Formula & Space group & Theory & Result \\
\hline
Ca3LaSe4 & Cmmm, No. 65 & r2SCAN+rVV10 & ρλ along the worst axis 36.3 ×10⁻¹⁶ Ω m² \\
C3H6BiI2NS2 & C2/c, No. 15 & r2SCAN shifted to the HSE06 gap + spin-orbit coupling & calculated onset–gap separation (E_onset − E_gap) 0.05 eV; energy at which direct absorption first reaches 10 per micrometre 2.65 eV; absorption coefficient at 589 nm from direct transitions 0.00 per μm; photovoltaic efficiency limit of a 0.5 μm film from direct optical transitions 9.6 % \\